{"compound": "Be2LiGaSe4", "space_group": "I-42m", "method": "v2-sregTM", "mean electron effective mass [electron masses]": 0.43}
{"compound": "Mg2Al2S3Te2", "space_group": "P-3m1", "system": "-0.8% biaxial strain in the (0001) plane", "method": "MACE-MPA-0+D3(BJ) (machine-learned potential)", "energy relative to the unstrained cell [meV/atom]": 1.098, "mean in-plane stress, positive in tension [GPa]": -0.947}
{"compound": "YZrAl", "space_group": "P4/nmm", "method": "MACE-MPA-0 (machine-learned potential)", "remark": "without LO-TO splitting", "highest zone-center phonon frequency [cm⁻¹]": 218}
{"compound": "Cu2HgSnSe2Te2", "space_group": "Fmm2", "system": "+1% uniaxial strain along [010]", "method": "DFT-PBEsol", "volume [Å³ per atom]": 26.8}